Calculated properties

Mg2In2Se3Te2 (P-3m1, trigonal) by r2SCAN+D3(BJ) → formation energy per atom -0.92 eV atom⁻¹
Al3AsSb2 (Pmm2, orthorhombic) by PET-OMat-S+D3(BJ) (machine-learned potential) → formation energy per atom -0.15 eV atom⁻¹